Calculated properties

Compound	Symmetry	Functional	Remark	Formation enthalpy [eV/atom]	lab value
Al2In2Sb5Sc	R3m	r²SCAN	-	-0.3	-
As2CdSi	Amm2	HSE06	doubtful: it includes the strain energy of another functional's geometry	0.0	As2CdSi (I-42d): formation enthalpy = -74.5 kJ/mol
TaNbTe	P4mm	MACE-MPA-0 (machine-learned potential)	doubtful: it includes the strain energy of another functional's geometry	-0.3	-
CuIrMg2O6	R3	PBEsol	-	-1.5	-
C2FeLu	P4/nmm	rVV10	-	-0.3	-
Mg5Se4Te2Zn	P3m1	PBEsol+D3	doubtful: it includes the strain energy of another functional's geometry	-0.9	-
Se4SnTi	C2/m	r²SCAN+rVV10	-	-0.8	-
Pb5Se6Sn	P-3m1	r²SCAN	-	-0.6	-
AgMg4NiPd2	R-3m	r²SCAN	-	-0.4	-
GeMgO3	R32	HSE06	-	-2.1	GeMgO3 (phase not stated): formation enthalpy = -1208.3 kJ/mol (298 K)
FeIr2PdTi2Zn2	P-4m2	HSE06	-	-0.6	-
CsCdSbP2	C2/m	PET-MAD-S 1.6 (machine-learned potential)	-	-0.3	-